Calculated properties

compound	space group	case	method	remark	result
the reaction Ta(NH2)F4* → Ta(NH2)F3* + F* on N-terminated ε-TaN(10-11)	-	-	r2SCAN+rVV10//rev-vdW-DF2	the same calculation in rev-vdW-DF2 missed its lab check	transition-state energy relative to the adsorbed reactant 0.33 eV
Ag diffusion along the Σ7 (321)[-111] symmetric tilt grain boundary in fcc Au	-	-	RPBE	the same calculation in r2SCAN missed its lab check	ΔE_seg (reference: most stable solute site in bulk Au, negative = segregation favored) -0.01 eV
clean Co(0001) surface	-	reaction [C5H7O2]* + MoCl5 → Cl* + [C5H7O2]MoCl4* at a full inhibitor layer of acetylacetone (enol) (bound by Hacac → C5H7O2* + ½ H2; 2.7 per nm²), 1.47 nm² supercell	r2SCAN+rVV10	not checked against measurements	reaction energy to the adsorbed products, relative to the separated reactants -1.86 eV
first transition state in the aqueous cleavage of the Si-O bond of SiF3-OPO(OH)2 (a cluster model of phosphosilicate glass) by HF	-	3 further explicit waters, etchant at 1 mol/L, associative path; at this point: Si-F forms and H transfer	B3LYP-D4/C-PCM	-	silicon–oxygen separation along the bond to the leaving group 1.611 Å; modulus of the imaginary frequency ω_i 215 1/cm; bond-forming Si–F distance 2.306 Å; ∠(incoming group···central atom–leaving group) 82 °
m-ZrO2 (space group P21/c) with substitutional Y at 6.25% and Ge at 3.12% of cation sites plus charge-compensating vacancies at 1.56% of O sites	-	stress-free, Zr29Y2GeO63 SQS supercell, one configuration	DFT-LDA	not checked against measurements	total energy relative to the ferroelectric orthorhombic phase (Pca21) -23.3 meV per formula unit
low quartz (silicon dioxide)	-	nearest-neighbor Va_O–Ge_Si pair, charge +1, spin 1/2, about C1 symmetry, nucleus: O with 1 Si at 1.61 Å and 1 Ge at 1.75 Å, 1.75 Å from the atom with the most spin, the 3rd highest in isotropic coupling's size of 3 such	r2SCAN on HSE06 geometries	this charge is never the stable one	¹⁷O quadrupole coupling constant -5.83 MHz; site spin magnetisation (Voronoi-cell integration) 0.125 electrons
•C≡Si3 center with H added close to the interface of SiO2 with (11-20)-oriented 4H-SiC	-	0.9 Å into the 4H-SiC from interface 2	HSE06 hybrid DFT	one site in one model; shallow levels aren't counted; a lower structure may be missing	q (stable for all E_F in the 4H-SiC gap) 0.00 e
gaseous BiBr2	-	-	ωB97M-V//PBE0-D3(BJ)	-	ground-state spin multiplicity (2S+1) 2
the reaction CCCC* → CCC* + C* on Rh(211)	-	-	RPBE//rev-vdW-DF2	-	transition-state energy relative to the adsorbed reactant 1.14 eV
gas-phase reaction of RhCl(CO) with NH3 giving the oxidative-addition product RhH(NH2)Cl(CO)	-	-	ωB97X-D3(BJ)	-	Hirshfeld charge of the rhodium atom in the product 0.41 e
freestanding hexagonal BN monolayer with one B atom replaced by In and one H atom adsorbed next to it	-	-	HSE06 hybrid DFT	such sites, shapes and spins missed their lab check	Bader net charge on indium in charge state -1 0.61 e; d_NN(H–N), q = -1 1.02 Å; Bader net charge on hydrogen in charge state -1 0.47 e
C interstitial at the Σ27 boundary joining (1 -4 1) and (-11 -4 5) planes of two bcc Mo grains, asymmetric, misorientation 35.4°	-	rank 50 among 67 sites, lowest MLIP energy first, solute density 0.79 nm⁻²	r2SCAN meta-GGA	not checked against measurements	solute segregation energy with respect to the most stable solute site in bulk Mo (negative for attraction) -0.32 eV
reaction Co(tmeda)Cl2(g) + Si3H8(g) → CoSi2(s) + tmeda(g) + SiCl2(g) + 4 H2(g)	-	tmeda: tetramethylethylenediamine	optB88-vdW//rev-vdW-DF2	this method missed its lab check, putting depositions too far uphill	ZPE-uncorrected reaction energy (electronic energies only) -1.03 eV; reaction free energy at 200 °C with each gas at 1 bar -3.40 eV; reaction free energy at 300 °C with each gas at 1 bar -3.82 eV; reaction free energy at 400 °C with each gas at 1 bar -4.26 eV
clean C54-TiSi2(001)	-	O atom (bonded to H and C, and to Ti of the surface) of intact adsorbed acetylacetone (enol), surface coverage 0.64 nm⁻²	r2SCAN ΔSCF on r2SCAN+rVV10 geometries	its lab check passed, but had no case like this; the thin slab distorts; the surface is metastable, as it has a lower form	O 1s XPS peak position on a Fermi-referenced binding-energy scale calibrated with one measured line 533.28 eV
m-hafnium dioxide	-	nearest-neighbor H_i–F_i pair, total magnetic moment 1 μB for q = -1 and 0 μB for q = -2, metastable configuration at q = -2	DD-r2SCAN + one-dimensional multiphonon theory with HSE06 coupling	one charge is never the lowest (negative U); the pair isn't bound at some charges; such values missed their lab check badly, and real capture can be far faster	electron trapping cross-section at 300 K, direct multiphonon mechanism, trap charge -1 before capture 4.6e-17 cm²
oxygen vacancy near the SiO2/Si(001) interface	-	2-coordinated site (all Si) in amorphous SiO2, 3.1 Å away from interface 2	HSE06 hybrid DFT	one site in one model; the defect moves or rebonds away from this site	total spin magnetic moment (q = -1) 1 μB; d(Si–Si), shortest across the vacancy in the -1 charge state 4.69 Å; highest Hirshfeld atomic spin density, on Si, q = -1 0.61 μB
AlN(10-10), with one NH2 on each top Al and one H on each top N	-	adsorbed product of the step N-H* + N-AlMe2* → (N)2AlMe* + CH4 (earlier: AlMe3 monomer binds at N-H and loses Me as CH4), coverage 1.08 per nm²	r2SCAN on r2SCAN+rVV10 geometries	the product may have lower forms	vacuum-level shift upon adsorption (vs. the adsorbate-free surface) 0.07 eV
Ru(0001) clean surface	-	reaction TiCl3* → TiCl2* + Cl* (further dissociation; following TiCl4 → TiCl3* + Cl*; the grafted Ti is bonded to three Ru of the surface), 1.01 nm² surface cell	r2SCAN+rVV10	-	zero-point energy correction to the reaction energy 0.01 eV
lutetium monosilicide	Cmcm	Lu-rich by 0.2 at.%	RPBE + transition-state theory with r2SCAN vibrations	the same calculation in r2SCAN missed its lab check on diffusion in compounds; a lower path may exist	diffusion activation energy Q in the c direction at 300 °C for net transport of entire formula units (not tracer diffusion) 2.05 eV; lg(D_∥c/(cm²/s)) for net, non-tracer transport of complete formula units, T = 100 °C -31.9; lg(D_∥c/(cm²/s)) for net, non-tracer transport of complete formula units, T = 300 °C -22.1; lg(D_∥c/(cm²/s)) for net, non-tracer transport of complete formula units, T = 400 °C -19.5
baddeleyite (zirconium oxide)	-	nearest-neighbor Va_O–Va_O pair, defect charge 0, O site with CN = 4, host d(O–Zr) = 2.15–2.27 Å	r2SCAN meta-GGA	the vacancy's electrons may be shared out unevenly	average net Bader charge of 2 zirconium atoms at a distance of 1.8 Å from the defect centre 1.90 e; average net Bader charge of 2 oxygen atoms at a distance of 2.4 Å from the defect centre -1.33 e; average net Bader charge of 2 oxygen atoms at a distance of 2.8 Å from the defect centre -1.38 e; average net Bader charge of 2 zirconium atoms at a distance of 3.0 Å from the defect centre 2.43 e; average net Bader charge of 2 oxygen atoms at a distance of 3.0 Å from the defect centre -1.37 e; Bader atomic charge at a single Zr site (distance to defect centre: 3.3 Å) 2.40 e
Si2N2O glass	-	reaction Si-N + HF → Si-F + H-N of one molecule with one Si-N bond, cleavage of one typical 1.75 Å bond between the attacked Si (bonded to 2 O, 2 N) and N (bonded to 3 Si, at 131° and 132° to the cleaved bond)	r2SCAN+rVV10	this method missed its lab check on reaction energies; a learned potential made the glass	G(products) − G(reactants) at 25 °C with each gas at 1 bar 0.44 eV; G(products) − G(reactants) at 400 °C with each gas at 1 bar 1.03 eV; G(products) − G(reactants) at 900 °C with each gas at 1 bar 1.80 eV
gas-phase dissociative electron attachment e⁻ + Ta(NtBu)Cl3 → Ta(NtBu)Cl2 + Cl⁻	-	-	ωB97M-V//ωB97X-D3(BJ)	not checked against measurements	thermochemical threshold at 0 K 1.30 eV
Si(100)-(2×1), with one H on each dimer atom	-	band of the rock of CH3 bonded to N (the 3rd highest in wavenumber of 3 such; 4 modes per cell) at the reacting site after the step Si-H* + HfCp(NMe2)3 → Si-Hf(C5H5)(NMe2)2* + HNMe2, 1.2 nm² cell	DFT (PBEsol)	not checked against measurements; the product may have lower forms; rough, from few k-points	per-cell infrared absorption intensity summed over x and y in the surface plane 25 km/mol
CH3NC(CH3)NCH2 adsorbed on the (100) facet of RuAl with Al as the terminating layer	-	-	rev-vdW-DF2	-	shortest C–Al bond length between adsorbate and surface 2.07 Å; shortest N–Al bond length between adsorbate and surface 1.95 Å; max. C-N bond length (adsorbate) 1.49 Å; d(C–C) in the adsorbate 1.51 Å